{"compound": "carbon (C)", "space_group": "Fd-3m", "system": "substitutional As atom, charge 0, spin 1/2, about C3v symmetry, nucleus: C with 3 C at 1.52 Å and 1 As at 1.79 Å, 1.79 Å from the atom with the most spin", "method": "DD-PBE0 on HSE06 geometries", "remark": "the cell is far too small for this state", "isotropic ¹³C hyperfine coupling constant [MHz]": 84.0, "dipolar part of the ¹³C hyperfine interaction, (A∥ − A_iso)/2 [MHz]": 2.02, "integrated spin magnetization in the atom's Voronoi volume [electrons]": 0.030}
{"compound": "4H-silicon carbide", "system": "B interstitial, 4H polytype, charge +2, spin 1/2, about C3v symmetry, nucleus: C with 4 Si at 1.88 to 1.90 Å, 4.22 Å from the atom with the most spin, mean of 3 alike", "method": "HSE06", "isotropic ¹³C hyperfine coupling constant [MHz]": 24.7, "dipolar part of the ¹³C hyperfine interaction, (A∥ − A_iso)/2 [MHz]": 2.45, "integrated spin magnetization in the atom's Voronoi volume [electrons]": 0.025, "spin-up minus spin-down s occupation in the atom's PAW sphere [electrons]": 0.004, "p-orbital spin population in the atom's PAW sphere [electrons]": 0.013}